When NaAgS in F-43m is calculated with r2SCAN, the hole mass (harmonic mean over directions) is 0.351 m_e.
When KAgC2 in P4/mmm is calculated with rMS-RPBEl, the volume is 26.5 Å³/atom.
When K2Al2P2S in C2/m is calculated with EV93, the hole mass (harmonic mean over directions) is 0.626 m_e.
We ran HSE06 on Cs4PdPtH4 in Cmmm (remark: doubtful: it includes the strain energy of another functional's geometry) and found that its formation energy is -0.34 eV/atom.
We ran rVV10 on NbWTe4 in Cm (remark: without LO-TO splitting) and found that its highest zone-center phonon is 241 cm-1.
When half-Heusler CoNbSb is calculated with PBEsol, the volume is 17.1 Å³/atom.
When Nb4CN3 in Pm is calculated with MACE-MPA-0 (machine-learned potential), the lowest optical phonon at the zone centre (negative if imaginary) is 114.8 cm⁻¹.
When CoNi5 in P-6m2 is calculated with revTPSS, the magnetic moment is 0.84 μB/atom.